DFT results

We ran r2SCAN meta-GGA on Sc4AuSnO in Cmcm and found that its volume is 19.4 Å³/atom. We ran r2SCAN meta-GGA on HgPu2O2 in I4/mmm and found that its volume is 19.9 Å³/atom. When AgCuGa2Se4 in I-4 is calculated with r2SCAN meta-GGA, the bulk over shear modulus is 2.64, the longitudinal sound speed is 4.14 km/s, the transverse sound speed is 2.08 km/s, the mean sound speed is 2.33 km/s, the Debye temperature is 243 K and the minimum lattice thermal conductivity is 0.57 W/(m K). We ran r2SCAN meta-GGA on Pb2UTeO8 in P21/c and found that its elastic constant (C11) is 129 GPa, its elastic constant (C12) is 32.7 GPa, its elastic constant (C13) is 36.2 GPa, its elastic constant (C22) is 189 GPa, its elastic constant (C23) is 33.1 GPa and its elastic constant (C33) is 201 GPa. When Zr2CuZn3 in P63/mmc is calculated with r2SCAN meta-GGA, the mean Bader charge (Zr) is 1.12 e, the mean Bader charge (Cu) is -0.72 e and the mean Bader charge (Zn) is -0.51 e. We ran r²SCAN+U on AgMnF5 in C2/c and found that its computed whole band gap of the insulating spin is 3.29 eV. When SrAuSn in P-6m2 is calculated with r2SCAN meta-GGA, the states at the Fermi level per eV per atom of its element (Sr 4d) is 0.26, the states at the Fermi level per eV per atom of its element (Au 5d) is 0.070, the states at the Fermi level per eV per atom of its element (Sn 5s) is 0.016 and the states at the Fermi level per eV per atom of its element (Sn 5p) is 0.50. When Ba6SbAs2P in P21/c is calculated with r²SCAN+rVV10, the formation energy is -1.22 eV/atom.